| Crystal | Case | Method | Remark | Total electron-impact ionization cross section at 10 eV [Å²] | Total electron-impact ionization cross section at 12 eV [Å²] | Total electron-impact ionization cross section at 15 eV [Å²] | Total electron-impact ionization cross section at 20 eV [Å²] | Total electron-impact ionization cross section at 30 eV [Å²] | Total electron-impact ionization cross section at 50 eV [Å²] |
|---|---|---|---|---|---|---|---|---|---|
| gaseous OsF | name: osmium monofluoride | binary-encounter-Bethe (BEB) theory on Hartree-Fock orbitals with an ωB97M-V threshold | not checked against measurements; its ionization threshold is unsure; Hartree-Fock's electronic state may differ from DFT's | 0.151 | 0.569 | 1.38 | 2.68 | 4.52 | 5.93 |
| gaseous Hf(OtBu)4 | name: tetrakis(tert-butoxo)hafnium | binary-encounter-Bethe (BEB) theory on Hartree-Fock orbitals with an ωB97M-V threshold | not checked against measurements; Hartree-Fock's electronic state may differ from DFT's | 0.253 | 1.05 | 4.33 | 15.1 | 32.0 | 47.0 |
| gaseous SnHI3 | name: hydridotriiodotin | binary-encounter-Bethe (BEB) theory on Hartree-Fock orbitals with an ωB97M-V threshold | not checked against measurements | 0.0774 | 1.75 | 5.59 | 10.7 | 16.3 | 19.2 |
| gaseous SFCl | name: chlorofluorosulfur | binary-encounter-Bethe (BEB) theory on Hartree-Fock orbitals with an ωB97M-V threshold | not checked against measurements | 0.0229 | 0.322 | 0.867 | 2.26 | 4.47 | 6.44 |